[SevenNet-0 (machine-learned potential)] PbCl2-type ThS2 (space group Pnma): softest optical mode frequency at q = 0 (negative if unstable) = 32.96 cm-1